Simulation summary

Compound, Case, Functional, Remark, Result
"bare Si(100), with buckled dimers (p(2×2))", "surface Si atom (bonded to 3 Si, and to C of the adsorbate; 0.3 Å below the adsorbate-free surface's top heavy atom; one of 2 alike) beside reacted Pt(MeCp)Me3 (split into C8H13Pt (on Si) and CH3 (on Si)), coverage 0.85 per nm²", r2SCAN+rVV10, other products may be lower, minimum Si–Si bond length 2.34 angstrom; longest Si–Si bond length 2.42 angstrom; bond length between surface Si and adsorbate C 1.90 angstrom
clean C54 TiSi2(001) surface, "surface Si atom (bonded to 2 Si and 4 Ti, and to C of the adsorbate; level with the adsorbate-free surface's top heavy atom) beside intact adsorbed HCOOH, coverage 0.64 per nm²", r2SCAN+rVV10, "the thin slab distorts; the surface is metastable, as it has a lower form", minimum Si–Si bond length 2.51 angstrom; longest Si–Si bond length 2.52 angstrom; d_min(Si–Ti) 2.62 angstrom; max. Si-Ti bond distance 2.92 angstrom; bond length between surface Si and adsorbate C 1.96 angstrom